{"formula": "WFe2", "sg": "P63/mmc", "case": "(10-10) surface, ending in W2Fe over 2 Fe", "xc": "DFT (r2SCAN)", "outer atoms move out from slab middle (W) [Å]": -0.32, "outer atoms move out from slab middle (Fe) [Å]": 0.16}
{"formula": "CaHgPb", "sg": "P63/mmc", "case": "(11-24) surface, ending in CaHgPb over CaHgPb", "xc": "DFT (r2SCAN)", "outer atoms move out from slab middle (Ca) [Å]": -0.16, "outer atoms move out from slab middle (Hg) [Å]": -0.59, "outer atoms move out from slab middle (Pb) [Å]": 0.28}
{"formula": "copper germanate(02-21) slab", "sg": "R-3", "case": "top layer Cu, then O (out of CuO2), O (out of GeO2), O (out of GeO), Ge (out of GeO), GeO (out of GeO2), O, CuO (out of CuO2), Cu, O, O and GeO", "xc": "DFT (r2SCAN)", "outer atoms move out from slab middle (Cu) [Å]": -0.39}
{"formula": "Mn3SiO4F2(210) slab", "sg": "Pnma", "case": "top layer Mn, then F (out of OF), O (out of OF) and MnSiO2", "xc": "r²SCAN+U", "outer atoms move out from slab middle (Mn) [Å]": -0.35}
{"formula": "La3Al11(123) slab", "sg": "Immm", "case": "top layer 2 Al, then Al", "xc": "DFT (r2SCAN)", "outer atoms move out from slab middle (Al) [Å]": 0.01}
{"formula": "cubic lanthanum titanium trioxide(210) slab", "case": "top layer a half layer of TiO2, then LaO", "xc": "DFT (r2SCAN)", "outer atoms move out from slab middle (Ti) [Å]": -0.18}
{"formula": "Ti2Pt2GaSb(101) slab", "sg": "I-42d", "case": "top layer a half layer of Pt, then TiSb, Pt and TiGa", "xc": "DFT (r2SCAN)", "outer atoms move out from slab middle (Pt) [Å]": -0.29}
{"formula": "zirconium triiodide(11-20) slab", "sg": "P63/mcm", "case": "top layer I (out of 3 I), then 2 I (out of 3 I) and 2 Zr", "xc": "r²SCAN+rVV10", "outer atoms move out from slab middle (I) [Å]": 0.02}
{"formula": "barium bromosilicate(001) slab", "sg": "C2/c", "case": "top layer a half layer of Br, then Ba", "xc": "r²SCAN+rVV10", "outer atoms move out from slab middle (Br) [Å]": 0.04}
{"formula": "LaScGa2Al2(10-11) slab", "sg": "P-3m1", "case": "top layer a half layer of Sc, then Ga", "xc": "DFT (r2SCAN)", "outer atoms move out from slab middle (Sc) [Å]": -0.11}
{"formula": "RbAuO(110) slab", "sg": "I4/mmm", "case": "top layer Rb2AuO2, then 2 Au", "xc": "DFT (r2SCAN)", "outer atoms move out from slab middle (O) [Å]": 0.00, "outer atoms move out from slab middle (Au) [Å]": 0.01, "outer atoms move out from slab middle (Rb) [Å]": 0.06}
{"formula": "trizinc diantimonide(110) slab", "sg": "C2/m", "case": "top layer Sb, then Zn", "xc": "r²SCAN+rVV10", "outer atoms move out from slab middle (Sb) [Å]": -0.04}
{"formula": "WFe4Pt(100) slab", "sg": "F-43m", "case": "top layer a half layer of Pt, then 2 Fe", "xc": "DFT (r2SCAN)", "outer atoms move out from slab middle (Pt) [Å]": -0.36}
{"formula": "A15 Zr3Sn(110) slab", "case": "top layer a half layer of Sn, then Zr", "xc": "DFT (r2SCAN)", "outer atoms move out from slab middle (Sn) [Å]": -0.19}
{"formula": "V4MoSb4(100) slab", "sg": "I4/m", "case": "top layer Sb, then V", "xc": "DFT (r2SCAN)", "outer atoms move out from slab middle (Sb) [Å]": 0.05}
{"formula": "Li7Sn2(100) slab", "sg": "Cmmm", "case": "top layer 2 Li, then Li3Sn", "xc": "DFT (r2SCAN)", "outer atoms move out from slab middle (Li) [Å]": -0.05}
{"formula": "V5CrSi2(110) slab", "sg": "P-4m2", "case": "top layer a half layer of Si, then 2 V", "xc": "DFT (r2SCAN)", "outer atoms move out from slab middle (Si) [Å]": -0.13}
{"formula": "BaPtAs(100) slab", "sg": "P213", "case": "top layer As, then Ba", "xc": "r²SCAN+rVV10", "outer atoms move out from slab middle (As) [Å]": 0.11}
{"formula": "Sc3S4(100) slab", "sg": "C2/m", "case": "top layer a half layer of Sc, then 2 S", "xc": "DFT (r2SCAN)", "outer atoms move out from slab middle (Sc) [Å]": -0.49}
{"formula": "monoclinic CuF2", "sg": "P21/c", "case": "(11-1) surface, ending in F over F and 2 Cu", "xc": "DFT (r2SCAN)", "outer atoms move out from slab middle (F) [Å]": -0.08}
{"formula": "LiSrP(10-11) slab", "sg": "P63/mmc", "case": "top layer a half layer of Sr, then Li", "xc": "DFT (r2SCAN)", "outer atoms move out from slab middle (Sr) [Å]": -0.32}
{"formula": "HfNi3(0001) slab", "sg": "R-3m", "case": "top layer Hf, then 3 Ni", "xc": "DFT (r2SCAN)", "outer atoms move out from slab middle (Hf) [Å]": -0.06}
{"formula": "BaSr2V2O8(0001) slab", "sg": "R-3m", "case": "top layer Sr, then 3 O", "xc": "DFT (r2SCAN)", "outer atoms move out from slab middle (Sr) [Å]": -0.20}
{"formula": "BaLaCuSe3(001) slab", "sg": "Pnma", "case": "top layer Ba, then Se", "xc": "r²SCAN+rVV10", "outer atoms move out from slab middle (Ba) [Å]": -0.55}
{"formula": "TaNiGe(210) slab", "sg": "Pnma", "case": "top layer Ge, then Ta", "xc": "DFT (r2SCAN)", "outer atoms move out from slab middle (Ge) [Å]": 0.07}
{"formula": "ScFeSi(001) slab", "sg": "Pnma", "case": "top layer a half layer of Si, then a half layer of Fe, a half layer of Fe, a half layer of Si and Sc", "xc": "DFT (r2SCAN)", "outer atoms move out from slab middle (Si) [Å]": -0.25}
{"formula": "manganese carbodiimide(11-20) slab", "sg": "R-3m", "case": "top layer MnCN2, then MnCN2", "xc": "DFT (r2SCAN)", "outer atoms move out from slab middle (N) [Å]": -0.03, "outer atoms move out from slab middle (Mn) [Å]": -0.19, "outer atoms move out from slab middle (C) [Å]": -0.01}
{"formula": "Sb2Te2S(010) slab", "sg": "Pnma", "case": "top layer Sb2Te2S, then Sb2Te2S", "xc": "r²SCAN+rVV10", "outer atoms move out from slab middle (Sb) [Å]": -0.04, "outer atoms move out from slab middle (S) [Å]": 0.13}
{"formula": "LaIrO3(001) slab", "sg": "Pnma", "case": "top layer 2 O, then O", "xc": "DFT (r2SCAN)", "outer atoms move out from slab middle (O) [Å]": -0.04}
{"formula": "Er2Fe2Si2C(001) slab", "sg": "C2/m", "case": "top layer Si, then Fe", "xc": "DFT (r2SCAN)", "outer atoms move out from slab middle (Si) [Å]": 0.04}
{"formula": "Mn3AlC(110) slab", "sg": "Pm-3m", "case": "top layer a half layer of Mn, then MnAlC", "xc": "DFT (r2SCAN)", "outer atoms move out from slab middle (Mn) [Å]": -0.17}
{"formula": "CuAs2", "sg": "P21/c", "case": "(100) surface, ending in Cu over As", "xc": "DFT (r2SCAN)", "outer atoms move out from slab middle (Cu) [Å]": -0.34}